Computed values

Crystal, Symmetry, Method, Result
C12H10Br2CdN4S4, P21212, r²SCAN+rVV10, Bader volume averaged over Cd sites 20.0 Å^3; Bader volume averaged over C sites 10.4 Å^3; Bader volume averaged over N sites 16.7 Å^3; Bader volume averaged over H sites 4.8 Å^3; Bader volume averaged over S sites 26.1 Å^3; Bader volume averaged over Br sites 39.6 Å^3
RuGa3, P42/mnm, GW (G₀W₀@r²SCAN), calculated E_g (direct) 1.12 eV; quasiparticle residue at the top of the valence band 0.77; Z factor at the conduction band edge 0.77; calculated band gap including spin-orbit coupling 0.80 eV; calculated lowest direct energy gap with spin–orbit effects 1.13 eV
Mg2Pd5Bi, Pbam, r²SCAN, "ε″ (interband, 0.5 eV) 95; ε″ (interband, 0.75 eV) 58; ε″ (interband, 1 eV) 39; ε″ (interband, 1.25 eV) 35; ε″ (interband, 1.5 eV) 33; ε″ (interband, 2 eV) 20"
ZrMnPt2, I4/mmm, r²SCAN, formation energy -0.91 eV/atom